ordered Sr₀.₅Ca₁.₅Zn (P4mm); r2SCAN meta-GGA; formation energy: -0.2 eV/atom
Ti4MoCo3 (P4/mmm); r2SCAN+rVV10; formation energy: -0.2 eV/atom